DFT results

We ran r2SCAN meta-GGA on a (010)-oriented surface of Al3Ir (Pnma) (11.5 Å thin film) (remark: doubtful) and found that its calculated band gap is 0.00 eV.
When Y2TeS (P6_3/mmc) is calculated with DFT (PBEsol), the bulk modulus is 84 GPa.
We ran r2SCAN+SOC on a (110)-oriented surface of AlZnPtRu (F-43m) (17.0 Å thin film) (remark: doubtful) and found that its density of states within about 0.2 eV of the Fermi level is 0.450 states/eV per atom.
When In_Sn (site 1 of 2) in PtSn2TiSe8 (P3m1) (substituted fraction x = 1/6) is calculated with DFT (PBEsol), the calculated gap between filled and empty levels is 0.000 eV.
We ran r2SCAN meta-GGA on the (110) surface of Al2SiTe (I-42d) (18.9 Å film) and found that its electron affinity is 4.29 eV.
When AlAgCo (I4mm) is calculated with DFT (PBEsol), the bulk modulus is 148 GPa.
We ran r2SCAN+D3(BJ) on a neutral Sb-on-P antisite in SbP (P-1) (36-atom cell, P-rich) (remark: doubtful: the cells may differ in a second way, such as a distortion that only some of them made, so their differences needn't come from the stated change) and found that its formation energy is 0.22 eV.
When a neutral Ti vacancy in Ti2Cu3Al (P63/mmc) (36-atom cell, from the pure elements) is calculated with r2SCAN+D3(BJ)-ATM, the formation energy is 2.88 eV.
When V_La[0] in PdLaGeP (P4/nmm) (vs. pure elements, 32 atoms/cell) is calculated with r2SCAN meta-GGA, the formation energy is 5.44 eV.
We ran DFT-LDA on InNiRh2B (P4/mmm) (remark: doubtful: the average over energy may be far from the value at the Fermi level itself, and can even change the other way) and found that its density of states within about 0.4 eV of the Fermi level is 0.399 states/eV per atom.
We ran r2SCAN+D3(BJ) on P_Se (6-fold site) in Sb10Se3 (R-3m) (substituted fraction x = 1/12) and found that its substitution energy is 0.65 eV.
When a two-dimensional crystal of In2SiS3 (P-1) (N = 3 layers) is calculated with HISS (remark: doubtful: the k-points may have missed a band edge, or a crossing of bands), the mean electron effective mass is 0.75 m_e.